ordered Pb3CdTe0.5S0.5Se3 (#107)
functional: PET-OMAD-S (machine-learned potential)
formation energy: -0.5 eV per atom

CdTl2GeSe4 (#121)
functional: rev-vdW-DF2
formation energy: -0.4 eV per atom